[RPBE//rev-vdW-DF2] MoO2Br2(ads) → MoOBr2(ads) + O(ads) on Mo(110) at a C2H5 precoverage of 3.6 nm⁻², simulation cell of 1.12 nm² in the surface plane (remark: the layer rearranges into a higher form than its reference, and a lower one may exist): energy of the transition state relative to the gas-phase reactant = -2.41 eV, energy of the transition state less that on the clean surface, both relative to the gas = 0.56 eV
[r²SCAN+rVV10//rev-vdW-DF2] elementary step O2* → 2O* on Ir(111) in the presence of 2.9 PF3* per nm², simulation cell of 1.03 nm² in the surface plane (remark: the same calculation in rev-vdW-DF2 missed its lab check on clean surfaces' barriers; any barrier to entering the layer is left out): energy of the transition state relative to the gas-phase reactant = -1.29 eV
[optB88-vdW//rev-vdW-DF2] the reaction Rh(CH2CHCH2)3* → Rh(CH2CHCH2)2* + CH2CHCH2* on Rh(111) precovered with 3.8 NH per nm², 1.57 nm² cell (remark: the same calculation in rev-vdW-DF2 missed its lab check on clean surfaces' barriers; any barrier to entering the layer is left out; only an estimate, as no saddle converged): energy of the transition state relative to the gas-phase reactant = -0.60 eV
[RPBE//rev-vdW-DF2] splitting of cyclo[CH(SiCl3)CHCHCHCH]* into cyclopentadienyl* and SiCl3* on C54-type TiSi2(111) with Si termination (remark: a lower path, on which other bonds change too, may exist): energy of the transition state relative to the gas-phase reactant = 1.92 eV